## trigonal CsVMo2O8 [P-3m1, No. 164], (10-10)-oriented surface, 4.9 Å thick film
DFT-PBEsol results
electron affinity χ: 4.8 eV

## triclinic Cd4Hg2S3Te3 [P1, No. 1], neutral antisite tellurium on the cadmium sublattice (TeCd) (site 2 of 4), 24-site supercell
DFT-PBEsol results
net spin magnetization integrated over the cell: 0.001 μB
highest spin magnetic moment among all atomic sites: 0.000 μB